First-principles data

rev-vdW-DF2//r2SCAN+rVV10 gives the reaction AlMe3 → AlMe2* + Me* (dissociative adsorption) on InAs(110) clean surface (surface supercell of 1.57 nm²) (remark: r2SCAN+rVV10 missed its lab check on barriers) a ΔE‡ (from the adsorbed state) of 0.54 eV, a transition-state energy relative to the separated reactants of -0.45 eV and a barrier for the reverse reaction of 0.36 eV. DD-PBE0 on HSE06 geometries predicts that an Os-on-Mg substitution in rock-salt magnesium monoxide (charge -1, spin 1/2, about D4h symmetry, nucleus: Mg with 6 O at 2.08 to 2.13 Å, 2.94 Å from the atom with the most spin, mean of 4 alike) (remark: the isotropic part lacks core polarization) has a ²⁵Mg isotropic hyperfine coupling constant of -0.20 MHz and a b(²⁵Mg) = (A∥ − a)/2 of -0.14 MHz. r2SCAN with HSE06 band edges predicts that a Ba-on-Y substitution in YAl3N4 (Cm, no. 8) (atomically ordered alloy) (remark: the host's gap may be too narrow; this method missed its lab check) has a charge-state transition level (1+/0) referenced to the VBM of 0.91 eV, a charge-state transition level (1+/0) under the CBM of 2.80 eV, a charge-state transition level (0/1-) referenced to the VBM of 1.56 eV and a charge-state transition level (0/1-) under the CBM of 2.15 eV. r2SCAN predicts that an In atom (with a share of the trapped electrons; neighbours O at 2.16, 2.18, 2.19 and 2.38 Å; nearest metal In at 2.86 Å; 2.07 Å from the defect) at an O vacancy with one H 3.1 Å away (charge -1; as H on metal; the missing O was bonded to 1 In, 1 Ga and 2 Zn; the metals nearest to the vacant site are In at 1.7 Å, In at 2.1 Å, Zn at 2.2 Å, Ga at 2.7 Å and Zn at 3.2 Å) in a-InGaZnO (In:Ga:Zn = 1:1:2) (remark: a learned potential made the glass; metals trap two of the electrons, and in HSE06 such forms are almost never as stable as charge +1; includes a lasting rearrangement of the glass) has an increase in s-electron count within the atomic sphere relative to the same atom without the defect of 0.10. HSE06 gives Al2O3/GaN(0001) with N_O near the interface (GaN(0001)/a-Al2O3, Ga face, interface 1, 4.7 Å into a-Al2O3, site coordinated by 3 Al) (remark: one site in one model) a net spin moment of the cell at charge +1 of 0.00 μ_B, a d_min of the N atom (bond to O, q = +1) of 1.526 angstrom and an atomic charge of N in the intrinsic atomic orbital basis, charge state +1 of -0.69 e. r2SCAN-D4//ωB97X-D3(BJ) predicts that the gas-phase protolysis Nb((CH3)3CN)(N(CH3)2)3 + HI → Nb((CH3)3CN)(N(CH3)2)2I + HN(CH3)2 (remark: the same calculation in ωB97M-V missed its lab check on transition metals' reaction enthalpies) has a ΔHr(T = 298 K) of -99.5 kJ mol⁻¹. DD-r2SCAN gives a Zn-on-Ti substitution in rutile titanium(IV) oxide (spin magnetic moments of 1 and 0 μB in charge states -1 and -2, respectively) (remark: one charge is never the lowest (negative U); depends on the cell's size; such values missed their lab check) a vertical photoluminescence energy for electron capture at charge -1 of 1.62 eV. r2SCAN with half a core hole gives an O atom (neighbours In at 2.08 Å (which has 6 O), In at 2.12 Å (5 O), In at 2.14 Å (5 O)) in amorphous InZnO_x (In/Zn = 2/1) (quenched, defect-free, sample ID 4, 1 eV broadening applied, energy calibrant: measured ZnO peak) (remark: not checked against measurements; a learned potential made the glass) an O K-edge absorption cross section at the 1st of 4 peaks of 1.11 Mb, a X-ray absorption cross-section σ at the 2nd of 4 O K-edge peaks of 0.86 Mb, a peak absorption cross section σ_peak at the oxygen K edge (3rd peak out of 4) of 0.60 Mb and a maximum cross-section of the 4th of 4 peaks in the O K-edge absorption spectrum of 0.41 Mb. r2SCAN+rVV10 on rescaled rev-vdW-DF2 geometries predicts that Sc in place of one Rh atom 4.0 Å below the Rh(110) surface (remark: the same calculation in rev-vdW-DF2 missed its lab check on pure metals) has a substitution energy of Sc for Rh relative to bulk Sc and bulk Rh of -2.37 eV. r2SCAN predicts that cadmium(II) telluride (F-43m, no. 216) (uniaxial strain εzz, z ⊥ (100), εxx = εyy = εxy = 0) has a length of the most stretched Cd–Te bond at 0% tensile strain of 2.838 angstrom, a length of the most stretched Cd–Te bond at 1.2% tensile strain of 2.849 angstrom, a length of the most stretched Cd–Te bond at 3% tensile strain of 2.866 angstrom, a length of the most stretched Cd–Te bond at 6% tensile strain of 2.896 angstrom, a length of the most stretched Cd–Te bond at 9% tensile strain of 2.925 angstrom and a length of the most stretched Cd–Te bond at 12% tensile strain of 2.956 angstrom. LAK on r2SCAN geometries predicts that a Zn atom (bonded to 4 O; 3.53 Å from the defect) at an O vacancy holding one H (charge +1; as H on metal; the missing O was bonded to 1 Ga and 2 Zn; nearest metals Ga at 1.8 Å, Zn at 1.9 Å, Zn at 2.6 Å, Zn at 3.4 Å and Ga at 3.4 Å) in amorphous GaZnO_x (Ga/Zn = 1/2) (remark: such values missed their lab check; a learned potential made the glass) has a ⁶⁷Zn C_Q of 17.7 MHz. r2SCAN+rVV10 with HSE06 band edges predicts that a Re-on-Cd substitution in hexagonal cadmium monosulfide (remark: spin-orbit coupling matters here, and is left out; less sure for a partly filled d or f shell; an unsure finite-size correction) has a charge-state transition level (3+/2+) referenced to the VBM of 0.48 eV and a charge-state transition level (3+/2+) under the CBM of 1.74 eV. r2SCAN predicts that one impact of a neutral 50 eV Ar atom on α-quartz SiO2(0001) with 9.7 geminal silanols per nm² (incident along the normal, aimed at a point 0.1 Å from the highest Si atom, on a line that passes 1.36 Å from O at the top and 1.42 Å from O 0.2 Å below the top, slab at 0 K) (remark: not checked against measurements; one trajectory, not a mean) has an E(relaxed slab) + E(departed species at rest) − E(initial slab) − E(free projectile) of 4.33 eV. rev-vdW-DF2 predicts that an ordered monolayer of the thiol C6H6S (R-SH → RS* + ½ H2, R = phenyl) on bare Ir(111) substrate (areal density 4.49 nm⁻², 2-molecule supercell) (remark: not checked against measurements; a thicker slab probably binds a little more strongly) has an energy of reaction per attached molecule starting from the unfunctionalised substrate and the gas (negative if downhill) of -1.73 eV and a reaction energy per unit area relative to the uncoated surface and gas-phase molecules (negative = favorable) of -7.8 eV/nm². HSE06 ΔSCF predicts that an N atom (bonded to 2 Si at 1.74 to 1.75 Å and 1 Ga at 1.97 Å; 0.0 Å from the defect's centre; 1.3 Å into the amorphous Si3N4 from the interface at the Ga face (0001) of GaN) at an N dangling bond (backed by two Si and one Ga) (charge 0; spin moment 1 μB; 1.3 Å into the amorphous Si3N4 from the interface at the Ga face (0001) of GaN) in a stack of Si3N4/GaN stack with interfaces on the polar GaN faces (remark: atoms' shifts narrowly missed their lab check; one small model of the interface; the mean of any spin-split line; the carrier is trapped on other atoms nearby) has a N 1s BE shift vs. the same atom without the defect of -1.76 eV. HSE06 gives HfO2 with the monoclinic P21/c structure and dual cation substitution by Ba (3.12%) and W (3.12%) (unstressed, disorder represented by a single Hf30BaWO64 quasirandom cell) a mean static dielectric constant at fixed strain of 19.1, a smallest principal component of the clamped static dielectric tensor of 15.6, an ε2^S (static, ε1^S ≤ ε2^S ≤ ε3^S, principal values) of 19.6 and a largest principal static relative permittivity ε^S of 22.0. HSE06 gives Rh on Sn's site in rutile SnO2 (P42/mnm) (in its lowest form at each charge) (remark: not checked against measurements) a charge-state transition level (0/1-) referenced to the VBM of 2.21 eV, a pressure derivative of the (0/-1) level position above the valence-band maximum of 19 meV/GPa and a pressure coefficient of the energy separation from the (0/-1) level up to the CBM of 36 meV/GPa. r2SCAN+rVV10//rev-vdW-DF2 gives the reaction RuCp2* → Ru(Cp)* + (Cp)* on Ru(10-15) precovered with 8.9 CO per nm² (1.69 nm² cell) (remark: the same calculation in rev-vdW-DF2 missed its lab check on clean surfaces' barriers; the saddle has no imaginary mode on a rigid slab) a transition-state energy relative to that on the clean surface, both referenced to the gas phase of 2.46 eV. r2SCAN predicts that Cd diffusing by the vacancy mechanism in nickel monoaluminide (Pm-3m, no. 221) (Ni-site substitutional–vacancy pair, vacancy also on the Ni site) has a Bader charge of Cd in the lowest-energy configuration of -1.07 e, a Cd magnetic moment in the lowest-energy configuration of 0 μ_B, a relaxation volume in the lowest-energy state of 8.2 Å^3, a minimum Cd-Al distance in the ground state of 2.61 angstrom and a minimum Cd-Ni distance in the ground state of 2.82 angstrom. PBEsol ΔSCF on HSE06 geometries gives a Ga atom (bonded to 4 O at 1.81 to 1.95 Å; 2.4 Å from the defect's centre; 4.0 Å into the β-Ga2O3 from the interface) at interstitial H (charge +1; 4.0 Å into the β-Ga2O3 from the interface) in a stack of a-Al2O3/(-201) β-Ga2O3 heterostructure (remark: atoms' shifts narrowly missed their lab check; one small model of the interface; the glass has partly ordered) a Ga 2p BE shift vs. the same atom without the defect of 0.66 eV, an initial-state Ga 2p binding energy shift relative to the same atom in the defect-free structure of 0.66 eV and a Ga 2p chemical shift due to final-state effects, relative to the same atom in the defect-free system of 0.00 eV. HSE06 gives a N-on-O substitution in monoclinic zirconium(IV) oxide (P21/c, no. 14) (O site, CN = 3 (Zr), d_avg = 2.09 Å, M = 0 μB (q = +5), 1 μB (q = +4)) (remark: it has rearranged away from the named sites; such barriers missed their lab check, and real ones can be far lower) an Eb,n (classical, CC diagram, q = +5 before capture) of 2.28 eV and an Eb (Marcus), electron capture, q = +5 of 1.64 eV. ωB97M-V/C-PCM//B3LYP-D4 gives Sn–O bond cleavage in Sn(OH)3-OSn(OH)2CH3 (tin-oxo photoresist cluster model) by H3PO4 in aqueous solution (explicit solvation by 3 extra H2O, etchant conc. 1 M, alternate mechanism to the lowest found, via initial addition of the new ligand to the metal) (remark: this method missed its lab check; rough, as a constrained structure stands in for a saddle; the metal has fewer neighbors than in many solids, so may react far more easily than its film; the metal may hold too few waters; ωB97M-V's barriers on metals are below measured ones; forms with a further bridge, which can be much lower, were left out) an overall free-energy barrier ΔG‡ (25 °C, largest climb from the reactants or any earlier minimum) of 51.1 kJ mol⁻¹. HSE06 ΔSCF on r2SCAN+rVV10 geometries gives a C atom (in C2H3O2; bonded to 2 O and C) of reacted acetic acid (split into C2H3O2 (on Al) and H (on O)) on AlN(0001) surface with 3/4 of the topmost Al atoms terminated by OH and the remaining 1/4 by H2O (at a coverage of 1.00/nm²) (remark: not checked against measurements; the slab has an unscreened polarization field; the surface is metastable, as it has a lower form; other products may be lower; less sure, as electrons probably drifted into a level that the hole pulls down) a C 1s core-level shift (CLS) from the line of C with bonds to 2 O and to C in gas-phase AcOH of -1.21 eV. ωB97X-D3(BJ) predicts that the precursor complex in the gas-phase ligand metathesis of SnCl2 with AlH(CH3)2 giving SnHCl and Al(CH3)2Cl (in the singlet electronic state) has a d(Al–Cl) for the bond formed by the reaction of 2.28 angstrom and an Al-Cl Mayer bond order (bond formed by the reaction) of 0.67.